Calculated properties

Ba3Lu2O5Se in P4/mmm / DFT (r2SCAN) / modulus of rigidity (G): 36.8 GPa / modulus of elasticity: 95.6 GPa / Poisson ratio (ν): 0.30 / theoretical density: 7.10 g/cm3 / bulk modulus (K): 73.9 GPa / universal anisotropy factor A_U: 0.87
Ba2BiGaO6 in R-3m / DFT (r2SCAN) / energy spacing of the two uppermost valence bands: 0.02 eV
Ba2PtGaO6 in R-3m / DFT (r2SCAN) / theoretical density: 7.75 g/cm3
LaPt2Ga in Pnma / DFT (r2SCAN) / 400–700 nm absorption cross section per volume of a sphere in water in the small-particle limit: 15 μm²/μm³ / 700–1350 nm absorption cross section per volume of a sphere in water in the small-particle limit: 5.3 μm²/μm³
La3Ge2Si2 in C2/m / DFT (r2SCAN) / Fermi-level density of states: 0.35 per eV per atom
Hf5TaSi4 in P4/m / DFT (r2SCAN) / atomic volume: 18 Å3/atom
La2CrRh3As4 in P-4m2 / DFT (r2SCAN) / average Bader volume of La: 21.1 Å^3 / average Bader volume of Cr: 13.4 Å^3 / average Bader volume of Rh: 18.9 Å^3 / average Bader volume of As: 19.3 Å^3
Cs2KVF6 in R-3m / r²SCAN+U / principal component of the electric field gradient at the cesium site: 0.63 ×10²¹ V/m² / η_Q(Cs): 0.00 / magnitude of C_Q(Cs): 0.052 MHz / position of the highest-frequency peak in the cesium NQR spectrum: 0.011 MHz / principal component of the electric field gradient at the potassium site: -0.056 ×10²¹ V/m² / η_Q(K): 0.00
Cs2RbIrO6 in Fm-3m / DFT (r2SCAN) / calculated minimum direct band gap: 0.77 eV / calculated band gap with SOC: 0.69 eV
ScRh3 in I4/mmm / DFT (r2SCAN) / N_3d(E_F) of Sc in states/(eV·Sc atom): 0.23 / N_4d(E_F) of Rh in states/(eV·Rh atom): 0.75
SrMoO3(SeO3) in P-1 / r²SCAN shifted to the HSE06 gap / principal refractive index at 589 nm (axis inclined 34° to c): 2.02 / refractive index for 589 nm light polarised at an angle of 48° to the a-axis: 2.06 / refractive index at 589 nm in a direction 17° from the b axis: 2.18
V(CO3)2 in C2/c / r²SCAN+U / conduction-band effective mass: 3.80 m_0
Pd3ZnAl2 in P4/mmm / DFT (r2SCAN) / CIE L*: 83 / CIELAB a*: 5 / b* value: 36 / colour coordinate C* (CIELAB): 37
FeNbS5 in P21/m / r²SCAN+rVV10 / unscreened plasma frequency: 1.44 eV / v_F,rms: 2.65 ×10⁵ m/s / interconnect figure of merit ρλ: 70.2 ×10⁻¹⁶ Ω m² / minimum plasma frequency: 0.28 eV / maximum Drude plasma frequency: 2.37 eV / ρ × λ (best axis): 27.0 ×10⁻¹⁶ Ω m²
Rb3Sr2NpO6 in C2/m / r²SCAN shifted to the HSE06 gap / refractive index in the long-wavelength limit: 1.79 / ε_inf: 3.22 / refractive index n (λ = 589 nm): 1.82 / double refraction at long wavelengths: 0.042 / refractive-index anisotropy at 589 nm: 0.047 / constringence: 36
BaLaCuS3 in Pnma / DFT (r2SCAN) / shortest Cu–S distance: 2.33 angstrom / shortest La–S distance: 2.84 angstrom / shortest Ba–S distance: 3.13 angstrom
YTi3 in P63/mmc / DFT (r2SCAN) / total magnetic moment per atom: 0.0 μB per atom
MnGaAl3 in Imma / DFT (r2SCAN) / stiffness matrix element C44: 62.8 GPa / stiffness matrix element C55: 19.1 GPa / stiffness matrix element C66: 46.7 GPa
LaYNi2B2N2 in P4mm / DFT (r2SCAN) / modulus of rigidity (G): 86.2 GPa / modulus of elasticity: 222 GPa / Poisson ratio (ν): 0.29 / theoretical density: 6.70 g/cm3 / bulk modulus (K): 173 GPa / universal anisotropy factor A_U: 0.34
Sr2In7 in P-3m1 / DFT (r2SCAN) / Im ε_inter at ħω = 3 eV: 13 / Im ε_inter at ħω = 5 eV: 3.0
La2As in I4/mmm / r²SCAN+rVV10 / distance between nearest lanthanum atoms: 3.12 angstrom / shortest La–As distance: 3.21 angstrom
Cr2ZrSbO8 in Cmmm / r²SCAN+U (remark: metallic, and in good metals electrons carry most of the heat) / Pugh ratio (K/G): 2.07 / v_l: 8.00 km/s / shear sound velocity: 4.34 km/s / average elastic wave velocity v_m: 4.84 km/s / Debye temperature θ_D: 648 K / minimal lattice thermal conductivity (k_min): 1.9 W/(m·K)
Y4AsP2S in P2/m / DFT (r2SCAN) / average Bader volume of Y: 15.2 Å^3 / average Bader volume of As: 32.5 Å^3 / average Bader volume of P: 30.7 Å^3 / average Bader volume of S: 28.8 Å^3
CsAcF4 in P4/mmm / DFT (r2SCAN) / average Bader volume of Cs: 34.4 Å^3 / average Bader volume of Ac: 21.7 Å^3 / average Bader volume of F: 16.4 Å^3